DFT results

The (110) surface of La5Ge2C2 (Pbam, no. 55) (terminated by Ge over Ge and La) was studied in r2SCAN, where its work function equals 3.17 eV.
Within r²SCAN+rVV10 with HSE06 band edges, Ho at the Al position in ordered AlSb0.5As0.5 (I-42d, no. 122) (under the most favorable growth conditions for the defect) is found to have a formation energy with Fermi level in mid gap of 2.04 eV.
The (110) surface of L12 Zn3Mn (terminated by 2 Zn over MnZn) was studied in r2SCAN, where its work function equals 4.09 eV.
A random alloy of Ni1.167Zn1.833V2O8 (Cmce) was studied in r²SCAN+U, where its mixing energy equals 0.4 meV/atom, its interaction parameter equals 0.007 eV per shared site, its density equals 4.89 g/cm³ and its volume above Vegard's law equals -0.1 %.
Within r2SCAN, the (100) surface of Al12CoMn (Amm2, no. 38) (terminated by CoAl2 over Al and, on the other side, terminated by Al over 2 Al) is found to have a mean surface energy of 1.39 J/m² and a mean tensile surface stress averaged over directions of 1.5 N/m.
A Mg–Mg defect pair (Mg_Sc–Mg_Sc) in bixbyite Sc2O3 was studied in HSE06, where its net spin moment (charge 0) equals 0 μB and its net spin moment (charge -2) equals 0 μB.
Within r²SCAN with HSE06 band edges, Zn on the Ga site in GaZnCuSe3 (Cm, no. 8) (remark: further charges may be stable) is found to have a unpaired electrons (charge 0) of 1 and a unpaired electrons (charge -1) of 0.00.
Within r²SCAN+rVV10 with HSE06 band edges, Mg at the Y position in ScYSe3 (C2/m, no. 12) (remark: further charges may be stable) is found to have a transition level above valence band (0/-1) of 0.02 eV and a transition level below conduction band (0/-1) of 1.42 eV.
N at the O position in YBiP2O8 (I-4m2, no. 119) (8i site, fractional coordinates 0.17, 0, 0.66, growth regime where this defect forms most readily) was studied in r²SCAN with HSE06 band edges, where its formation energy with Fermi level in mid gap equals 1.64 eV.
Within r2SCAN, the (110) surface of SnMnBiO6 (P42nm, no. 102) (terminated by O over O, O and Bi2Mn2Sn2O6) is found to have a mean surface energy of 0.68 J/m² and a mean tensile surface stress averaged over directions of 1.5 N/m.
Within r2SCAN, the (111) surface of CdNi4Pr (F-43m, no. 216) (terminated by Ni over Pr) is found to have a work function of 3.43 eV.
Within r²SCAN+rVV10, a neutral La vacancy in La2NiBi (Pnma) (site 4c at 0.28 0.25 0.95, La-rich) is found to have a unrelaxed formation energy of 3.02 eV and a change of net moment of 1.5 μB.
Within r2SCAN, the (010) surface of Pt3Ta2S8 (Pbam, no. 55) (terminated by S over Pt and S, from the bulk band edges) is found to have an ionization energy of 5.79 eV.
Within DD-RSH-CAM, Hf on the Ba site in Hf2Ba3O7 (I4/mmm, no. 139) (4e Wyckoff site, (x, y, z) = (0, 0, 0.19)) (remark: further charges may be stable) is found to have a transition level above valence band (+2/+1) of 5.16 eV, a transition level below conduction band (+2/+1) of 1.25 eV, a transition level above valence band (+1/0) of 5.29 eV and a transition level below conduction band (+1/0) of 1.12 eV.
Within HSE06, N on the B site in h-BN (remark: the host may rearrange around N_B(-1); shallow levels aren't counted) is found to have a lowest stable charge of -1 e.
The (101) surface of Ta3LiO8 (P21/c, no. 14) (terminated by 8 O over LiTa3, from the bulk band edges) was studied in r2SCAN, where its ionization energy equals 9.14 eV.
The (001) surface of Cd3BeTe4 (I-42m) (ending in half a plane of Cd over 2 Te) was studied in r²SCAN+rVV10, where its tensile surface stress averaged over directions equals 0.1 N/m.
The (111) surface of PtCs2H6 (Fm-3m, no. 225) (terminated by Cs over 3 H, from the bulk band edges) was studied in HSE06, where its ionization energy equals 5.50 eV.
Within r2SCAN, the (001) surface of LaMoO4F (C2/m) (ending in O over Mo) is found to have a surface energy of 0.34 J/m².
Within r2SCAN, the (111) surface of Sc5YN6 (C2/m, no. 12) (terminated by Sc2N2 over YScN2) is found to have a surface energy of 2.01 J/m².
Within r²SCAN with HSE06 band edges, O vacancy in Ba2SrSeO6 (Fm-3m) (remark: further charges may be stable) is found to have a transition level above valence band (+2/+1) of 2.18 eV, a transition level below conduction band (+2/+1) of 2.38 eV, a transition level above valence band (+1/0) of 2.31 eV and a transition level below conduction band (+1/0) of 2.26 eV.
Within r²SCAN+rVV10 with HSE06 band edges, Zr at the Bi position in rhombohedral Bi2Se3 (remark: further charges may be stable) is found to have a transition level above valence band (+1/0) of 0.82 eV and a transition level below conduction band (+1/0) of 0.00 eV.
Within r2SCAN, a neutral Be vacancy in BeP2 (C2/c) (site 8f at 0.08 0.19 0.08, Be-rich) is found to have a formation energy of 3.20 eV.
K on Ba's site in BaSn2O3 (C2/c) was studied in HSE06, where its transition level above valence band (0/-1) equals 0.04 eV and its transition level below conduction band (0/-1) equals 1.69 eV.
Within DD-RSH-CAM, an O vacancy defect in ZrSr6O8 (Fm-3m, no. 225) (24e Wyckoff site, (x, y, z) = (0.21, 0, 0)) (remark: further charges may be stable) is found to have a transition level above valence band (+2/+1) of 3.91 eV, a transition level below conduction band (+2/+1) of 3.01 eV, a transition level above valence band (+1/0) of 5.31 eV and a transition level below conduction band (+1/0) of 1.61 eV.
Within r2SCAN, the (110) surface of TaRhO4 (I41md, no. 109) (terminated by 2 O over RhTa) is found to have a surface energy of 1.56 J/m².
Within r²SCAN with HSE06 band edges, interstitial Au in ferroelectric orthorhombic HfO2 (remark: further charges may be stable) is found to have a zero phonon line (electron capture at charge 0) of 3.07 eV, a relaxation energy (electron capture at charge 0) of 1.08 eV, a mean phonon energy (electron capture at charge 0) of 59 meV, a classical barrier to nonradiative capture (electron capture at charge 0) of 0.91 eV, an emission peak if radiative (electron capture at charge 0) of 1.99 eV and an emission width at 300 K (electron capture at charge 0) of 0.66 eV.
A neutral Ta vacancy defect in orthorhombic Ta3N5 (8f position, fractional coordinates 0, 0.13, 0.56, tantalum-rich environment) was studied in r2SCAN, where its unrelaxed formation energy equals 14.20 eV and its change of net moment equals 1 μB.
Cr at the Sr position in ordered SrSe0.75S0.25 (P4/mmm, no. 123) (2h site at (0.5, 0.5, 0.25)) was studied in r²SCAN+rVV10 with HSE06 band edges, where its transition level above valence band (+1/0) equals 1.34 eV, its transition level below conduction band (+1/0) equals 1.76 eV, its transition level above valence band (0/-1) equals 2.37 eV and its transition level below conduction band (0/-1) equals 0.73 eV.
Within HSE06, the (0001) surface of Li3As (P63/mmc, no. 194) (terminated by Li over LiAs, from the bulk band edges) is found to have an electron affinity of 2.10 eV.
Nd at the Pd position in PdI2O6 (Pbca, no. 61) was studied in r²SCAN+rVV10 with HSE06 band edges (remark: further charges may be stable; 4f levels left out), where its transition level above valence band (+1/0) equals 2.05 eV and its transition level below conduction band (+1/0) equals 0.80 eV.
Within r²SCAN with HSE06 band edges, a Ge vacancy defect in AlCuGeS4 (I-4, no. 82) (remark: further charges may be stable) is found to have an emission width at 300 K (hole capture at charge -1) of 0.52 eV.